Simulation summary

According to r²SCAN, the Ca-Pd compound CaPd$_4$ (space group I4/m, No. 87) has a states at the Fermi level of 0.37 per eV per atom.
At the r²SCAN level, Sc2NiS (space group Cmcm) shows an elastic constant (C11) of 151 GPa, an elastic constant (C12) of 61.3 GPa, an elastic constant (C13) of 91.9 GPa, an elastic constant (C22) of 167 GPa, an elastic constant (C23) of 83.0 GPa and an elastic constant (C33) of 149 GPa.